{"formula": "Cd3Hg2Se3S2", "sg": "Cm", "xc": "PBEsol", "energy of mixing from Cd3Hg2Se5 and Cd3Hg2S5 in the Imm2 structure [meV/atom]": 6.471}
{"formula": "Cd3Hg2SeS4", "sg": "Imm2", "xc": "PBEsol", "energy of mixing from Cd3Hg2Se5 and Cd3Hg2S5 in the Imm2 structure [meV/atom]": 8.082}